Task: estimate the ωB97X-D3(BJ) result for the homogeneous gas-phase protolytic reaction between RhCl3 and PH3 producing Rh(PH2)Cl2 and HCl (remark: a ground state's spin is unsure).
Answer: Rh-Cl distance (reacting bond in the first reactant) 2.16 Å, Rh-Cl Mayer bond order (reacting bond in the first reactant) 1.09 and Hirshfeld charge on the Rh in the first reactant 0.47 e